r2SCAN ΔSCF on r2SCAN+rVV10 geometries run on clean monoclinic HfO2(-111) surface, N atom (bonded to 2 C and Hf, and to Hf of the surface; N-C 1.46 to 1.48 Å, N-Hf 2.34 Å, N-surface Hf 2.38 Å) of intact adsorbed HfCp(NMe2)3, adsorbed at a surface density of 0.76 × 10¹⁴ per cm² (remark: not checked against measurements) finished: core-level N 1s binding-energy shift (relative to N bonded to 2 C and Hf in gaseous HfCp(NMe2)3, a mean over 3 such atoms) = 0.39 eV, initial-state part of the N 1s shift (relative to N bonded to 2 C and Hf in gaseous HfCp(NMe2)3, a mean over 3 such atoms) = 1.47 eV, final-state (screening) part of the N 1s shift (relative to N bonded to 2 C and Hf in gaseous HfCp(NMe2)3, a mean over 3 such atoms) = -1.08 eV